Calculated properties

Ca2Sb2O7 (P21) by DFT-r2SCAN (remark: doubtful) -> harmonic average of the effective mass of holes over crystal directions 2.571 mₑ
YbYO4 (Cm) by DFT-PBEsol (remark: doubtful) -> harmonic average of the effective mass of holes over crystal directions 1.915 mₑ
HgZn2Te3 (Imm2) by AM05 -> harmonic average of the effective mass of holes over crystal directions 0.120 mₑ, VRH shear modulus G 17.97 GPa, E_Hill 46.99 GPa, Voigt-Reuss-Hill Poisson ratio ν_VRH 0.307, longitudinal wave velocity of the polycrystalline aggregate 3.205 km s⁻¹
Na6AsPS8 (Pm), under uniaxial strain of -1% in the [001] direction by DFT-PBEsol (remark: doubtful) -> harmonic average of the effective mass of holes over crystal directions 3.799 mₑ
TlHBr2 (I4/mcm) by TASK -> harmonic average of the effective mass of holes over crystal directions 0.734 mₑ
ordered In0.5Ga0.5S0.5Se0.5 (R3m), -0.8% (0001) biaxial strain by rVV10 (remark: doubtful: the gap is so narrow that the bands may be inverted) -> harmonic average of the effective mass of holes over crystal directions 0.123 mₑ
Cd4BeMgS6 (Cm), at the lattice parameters of MgBeHg4S6 by DFT-PBEsol -> harmonic average of the effective mass of holes over crystal directions 0.472 mₑ
Ga2BN3 (Imm2), under an applied pressure of 2.5 GPa by DFT-r2SCAN -> harmonic average of the effective mass of holes over crystal directions 0.487 mₑ
C14H12F12I2N2 (P-1), under an applied pressure of 6 GPa by optB88-vdW (remark: doubtful) -> harmonic average of the effective mass of holes over crystal directions 3.091 mₑ
CrHfF6 (I4/mmm) by N12 (remark: doubtful) -> harmonic average of the effective mass of holes over crystal directions 2.650 mₑ
ordered Ba1.5Ca0.5CoO4 (P-3m1) by DFT-r2SCAN (remark: not the ground state; doubtful) -> harmonic average of the effective mass of holes over crystal directions 1.907 mₑ
Ca2MgS3 (P-3m1) by MN15-L -> harmonic average of the effective mass of holes over crystal directions 0.588 mₑ
C4Br4S3 (P-1), +1.5% biaxial strain in the (010) plane by DFT (LDA) (remark: doubtful) -> harmonic average of the effective mass of holes over crystal directions 3.147 mₑ
NaIBr2 (R-3m) by DFT-r2SCAN -> harmonic average of the effective mass of holes over crystal directions 1.391 mₑ
C8H4N2 (P21/c) by HSE06+D3 (remark: doubtful) -> harmonic average of the effective mass of holes over crystal directions 2.201 mₑ
AlInScN3 (P3m1), +2.4% uniaxial deformation along [0001], cell otherwise fixed by LAK -> harmonic average of the effective mass of holes over crystal directions 0.606 mₑ
Zn2SnCdTe4 (Aem2) by DFT-r2SCAN -> harmonic average of the effective mass of holes over crystal directions 0.461 mₑ
bismuth tungstate (Bi2WO6) (C2/m), -4.5% uniaxial deformation along [010], cell otherwise fixed by AK13 (remark: doubtful) -> harmonic average of the effective mass of holes over crystal directions 2.828 mₑ
Sn2HfS4Se2 (P-3m1) by DFT-PBEsol -> harmonic average of the effective mass of holes over crystal directions 0.452 mₑ
Mg3V2O8 (Cmce) by DFT-PBEsol -> harmonic average of the effective mass of holes over crystal directions 3.567 mₑ
Sn2PtZrS8 (C2/m) by DFT-r2SCAN -> harmonic average of the effective mass of holes over crystal directions 0.945 mₑ
TiZnCl6 (R-3) by DFT-PBEsol -> harmonic average of the effective mass of holes over crystal directions 1.008 mₑ
calcium silicon nitride (CaSiN2) (P4/nmm) by DFT-r2SCAN (remark: doubtful) -> harmonic average of the effective mass of holes over crystal directions 0.848 mₑ
BiNaSTe (R3m) by DFT-PBEsol (remark: doubtful) -> harmonic average of the effective mass of holes over crystal directions 0.624 mₑ